Compound & Case & Method & Remark & Result \\
\hline
bare Cu(111) & reaction RuCpEt(CO)2 → Ru(C5H5)Et(CO)* + CO* (RuCpEt(CO)2 = dicarbonyl(cyclopentadienyl)(ethyl)ruthenium) at a full inhibitor layer of aniline (bound by aniline → C6H6N* + ½ H2; 5.4 per nm²), less one molecule per cell,, 1.48 nm² cell, gas at 10 Pa & transition-state theory on r2SCAN+rVV10 & not checked against measurements; a lower path may exist; a surface atom is drawn up, over an unknown barrier; from a constrained structure, not a true saddle; the inhibitors move aside, over an unknown barrier; with estimated vibrations & Arrhenius activation energy referenced to the adsorbed state at 250 °C 3.42 eV; log10(ν / s⁻¹) of the reaction out of the adsorbed state at 250 °C 12.2; log10[k(250 °C)/s⁻¹] for the adsorbed precursor state reacting -20.8; log10 of the reaction probability at 250 °C -34.3 \\
amorphous HfO$_2$ film surface with an areal OH density of 6.7/nm² & reaction O-H* + ZnEt2 → O-ZnEt* + C2H6 (ZnEt2 = diethylzinc) at a full inhibitor layer of (dimethylamino)trimethylsilane (bound by SiMe3(NMe2) + H* → SiC3H9* + C2H7N; 2.5 per nm²), 10 Pa gas pressure, 1.19 nm² cell & transition-state theory on HSE06-D3(BJ)//r2SCAN+rVV10 & not checked against measurements; one patch of a glass that a learned potential made; with estimated vibrations & Arrhenius activation energy referenced to the adsorbed state at 250 °C 0.45 eV; log10[k(250 °C)/s⁻¹] for the adsorbed precursor state reacting 6.7; log10 of the back-reaction rate constant in s⁻¹ at 250 °C -4.6; log10 of the reaction probability at 250 °C -5.0 \\
bare platinum(111) & reaction [C4H7O]* + MoO2Cl2 → Cl* + [C4H7O]MoO2Cl* at a full inhibitor layer of butanal (bound by butanal → C4H7O* + ½ H2; 5.4 per nm²), less one molecule per cell,, 10 Pa gas pressure, 1.67 nm² cell & transition-state theory on rev-vdW-DF2//r2SCAN+rVV10 & not checked against measurements; from a constrained structure, not a true saddle; the reference layer relaxed to a lower form; the top may be a constrained point on the way into the layer; with estimated vibrations & Arrhenius activation energy referenced to the adsorbed state at 400 °C 0.54 eV; log10[k(400 °C)/s⁻¹] for the adsorbed precursor state reacting 9.2; log10 of the forward turnover frequency in s⁻¹ at 400 °C, neglecting the reverse reaction -2.7 \\
amorphous TiO2 with 4.1 OH per nm², carrying the product of O-H* + Ru(chd)(CO)3 → O-Ru(CO)3(chd·H)* & reaction Ru(CO)3(chd·H)* + H2 → RuH(CO)3* + chd·H2, 1.46 nm² cell, gas at 10 Pa & transition-state theory on optB88-vdW//r2SCAN+rVV10 & not checked against measurements; one patch of a glass that a learned potential made & Arrhenius activation energy referenced to the adsorbed state at 250 °C 1.14 eV; log10[k(250 °C)/s⁻¹] for the adsorbed precursor state reacting 1.2; log10 of the back-reaction rate constant in s⁻¹ at 250 °C 5.7; E$_A$ (Arrhenius) for volatile product desorption at 250 °C 0.83 eV; log10 k in s⁻¹ for the product desorption step at 250 °C 8.8; log10 of the reaction probability at 250 °C -12.4 \\